Calculated properties

Task: estimate the HSE06 result for Nb3Mo3RuCu [Pmm2, No. 25].
Answer: formation energy from the elements 0.01 eV/atom

Q: What does PBEsol give for SrAg4Sb2 [R-3m, No. 166] ([11-20] axis strained uniaxially by +1%)?
A: The density of states within about 0.2 eV of the Fermi energy is 0.170 states/eV per atom, the strain energy is 0.152 meV atom⁻¹ and the tension-positive uniaxial stress is 0.219 GPa.